DFT results

rVV10 predicts that Bi2Sb2SSeTe4 (space group Cm) (-2% uniaxial strain along [001]) has a minimum optical phonon frequency ω_min at the Γ point (imaginary modes negative) of 29.87 cm⁻¹.

GGA-PBEsol predicts that HgIn4P4Se (space group R3m) has a minimum optical phonon frequency ω_min at the Γ point (imaginary modes negative) of 22.66 cm⁻¹.

PET-MAD-S 1.6 (machine-learned potential) predicts that Zn4BeS4Te (space group R3m) (-2.4% uniaxial strain along [11-20]) has a minimum optical phonon frequency ω_min at the Γ point (imaginary modes negative) of 38.42 cm⁻¹.

HSE gives RbAlF4 (space group P4/mmm) a minimum optical phonon frequency ω_min at the Γ point (imaginary modes negative) of 75.98 cm⁻¹.